tripotassium phosphide (space group P6₃/mmc) by r2SCAN50 -> theoretical band gap Eg 2.74 eV
Li₂MnSnSe₄ (space group I-4) by RS-DDH -> theoretical band gap Eg 2.69 eV; vs expt.: Li2MnSnSe4 (orthorhombic): band gap = 2.03 eV